Simulation summary

| compound | system | functional | lowest Wiberg bond order from Al to the ligand's phosphoryl O | highest Wiberg bond order from Al to the ligand's phosphoryl O | aluminum–hydroxo Wiberg bond order (WBO) | smallest WBI between Al and a coordinated water molecule | Al–H₂O Wiberg bond order (highest value) |
|---|---|---|---|---|---|---|---|
| [Al(C2H5O7P2)(OH)(H2O)3]⁻ in aqueous solution | octahedral, singlet, ligand bound by 2 phosphoryl O, protonated at alcohol O and phosphoryl O; ligand, in any protonation state: 1-hydroxyethane-1,1-diphosphonate | ωB97M-V/SMD//B3LYP-D4 with no outer waters | 0.44 | 0.46 | 0.49 | 0.32 | 0.34 |